{"compound": "Cr2TiSe4", "space_group": "C2/m, monoclinic", "method": "r²SCAN", "theoretical density [g/cc]": 5.46, "energy above the convex hull of competing phases [meV per atom]": -3, "cohesive energy of the solid [eV atom⁻¹]": 4.12, "N(E_F) [per eV per atom]": 0.11}
{"compound": "Ba2PtGa", "space_group": "Amm2, orthorhombic", "method": "r²SCAN", "theoretical density [g/cc]": 6.88, "energy above the convex hull of competing phases [meV per atom]": 55, "cohesive energy of the solid [eV atom⁻¹]": 3.83, "N(E_F) [per eV per atom]": 0.94}
{"compound": "TiBeC", "space_group": "P63/mmc, hexagonal", "method": "r²SCAN", "theoretical density [g/cc]": 4.42, "cohesive energy of the solid [eV atom⁻¹]": 5.99, "N(E_F) [per eV per atom]": 0.148}
{"compound": "LiInI", "space_group": "C2/m", "method": "r2SCAN+rVV10", "theoretical density [g/cc]": 4.80, "cohesive energy of the solid [eV atom⁻¹]": 2.72, "N(E_F) [per eV per atom]": 0.188}
{"compound": "AgInSe2", "space_group": "R-3m, rhombohedral", "measured": "AgInSe2 (I-42d): cohesive energy 3.122 eV per atom (heat of atomization); AgInSe2 (chalcopyrite, I-42d): density 5.81 g/cm³ (X-ray)", "method": "r²SCAN", "theoretical density [g/cc]": 7.00, "energy above the convex hull of competing phases [meV per atom]": 66, "cohesive energy of the solid [eV atom⁻¹]": 3.05}
{"compound": "Pb6Sn(CO3)7", "space_group": "P1, triclinic", "system": "ISPIN = 1", "method": "r²SCAN", "theoretical density [g/cc]": 6.43, "cohesive energy of the solid [eV atom⁻¹]": 5.26}
{"compound": "Lu2PI", "space_group": "R-3m, rhombohedral", "method": "r²SCAN", "theoretical density [g/cc]": 8.43, "energy above the convex hull of competing phases [meV per atom]": 157, "cohesive energy of the solid [eV atom⁻¹]": 4.64, "N(E_F) [per eV per atom]": 0.38}
{"compound": "ZrSbAs", "space_group": "P4/nmm, tetragonal", "method": "r²SCAN", "theoretical density [g/cc]": 7.11, "cohesive energy of the solid [eV atom⁻¹]": 4.33, "N(E_F) [per eV per atom]": 0.322}
{"compound": "BeP2O6", "space_group": "I-42m", "method": "r2SCAN+rVV10", "theoretical density [g/cc]": 2.04, "energy above the convex hull of competing phases [meV per atom]": 32, "cohesive energy of the solid [eV atom⁻¹]": 5.63}
{"compound": "Be2SnS4", "space_group": "I-4, tetragonal", "method": "r²SCAN", "theoretical density [g/cc]": 3.29, "energy above the convex hull of competing phases [meV per atom]": 71}
{"compound": "CsTeO3", "space_group": "Fm-3m, cubic", "method": "r²SCAN", "theoretical density [g/cc]": 6.83, "energy above the convex hull of competing phases [meV per atom]": 298, "cohesive energy of the solid [eV atom⁻¹]": 3.42}
{"compound": "Cs2LiInCl6", "space_group": "Fm-3m, cubic", "method": "r2SCAN+rVV10", "theoretical density [g/cc]": 3.72, "energy above the convex hull of competing phases [meV per atom]": -17, "cohesive energy of the solid [eV atom⁻¹]": 3.40}
{"compound": "Pd5TlSe", "space_group": "P4/mmm, tetragonal", "method": "r²SCAN", "theoretical density [g/cc]": 11.47, "energy above the convex hull of competing phases [meV per atom]": 3, "cohesive energy of the solid [eV atom⁻¹]": 3.85, "N(E_F) [per eV per atom]": 0.45}
{"compound": "RbSrBiO3", "space_group": "P63", "method": "r²SCAN", "theoretical density [g/cc]": 5.87, "energy above the convex hull of competing phases [meV per atom]": 30, "cohesive energy of the solid [eV atom⁻¹]": 4.18}
{"compound": "InO", "space_group": "I4/mmm, tetragonal", "method": "GGA-PBEsol", "theoretical density [g/cc]": 5.99}
{"compound": "Ra3Au2", "space_group": "P4/mbm, tetragonal", "method": "r²SCAN", "theoretical density [g/cc]": 8.75, "energy above the convex hull of competing phases [meV per atom]": 28, "cohesive energy of the solid [eV atom⁻¹]": 2.82, "N(E_F) [per eV per atom]": 0.39}
{"compound": "CsNa2BN2", "space_group": "I4/mmm, tetragonal", "method": "r²SCAN", "theoretical density [g/cc]": 3.63, "energy above the convex hull of competing phases [meV per atom]": -38, "cohesive energy of the solid [eV atom⁻¹]": 3.74}
{"compound": "RbNaSiO3", "space_group": "P21, monoclinic", "method": "r²SCAN", "theoretical density [g/cc]": 3.48, "energy above the convex hull of competing phases [meV per atom]": 18, "cohesive energy of the solid [eV atom⁻¹]": 5.01}
{"compound": "Y2MgGa2", "space_group": "P4/mbm, tetragonal", "method": "rev-vdW-DF2", "theoretical density [g/cc]": 4.91, "energy above the convex hull of competing phases [meV per atom]": 11, "N(E_F) [per eV per atom]": 0.65}
{"compound": "Rb2AuP", "space_group": "Cmcm, orthorhombic", "method": "r2SCAN+rVV10", "theoretical density [g/cc]": 5.47, "energy above the convex hull of competing phases [meV per atom]": -56, "cohesive energy of the solid [eV atom⁻¹]": 2.81}
{"compound": "ZnCN2", "space_group": "P42/mmc, tetragonal", "method": "r²SCAN", "theoretical density [g/cc]": 3.39, "energy above the convex hull of competing phases [meV per atom]": 45, "cohesive energy of the solid [eV atom⁻¹]": 4.77}
{"compound": "LiBF4", "space_group": "Pmn21, orthorhombic", "measured": "LiBF4 (P3121): density 1.967 g/cm³", "method": "r²SCAN", "theoretical density [g/cc]": 2.66, "cohesive energy of the solid [eV atom⁻¹]": 5.05}
{"compound": "NaScIrH6", "space_group": "F-43m, cubic", "method": "GGA-PBEsol", "theoretical density [g/cc]": 5.68, "N(E_F) [per eV per atom]": 0.22}
{"compound": "Zr4SBr2", "space_group": "R3m, rhombohedral", "method": "r²SCAN", "theoretical density [g/cc]": 5.61, "cohesive energy of the solid [eV atom⁻¹]": 5.25, "N(E_F) [per eV per atom]": 0.321}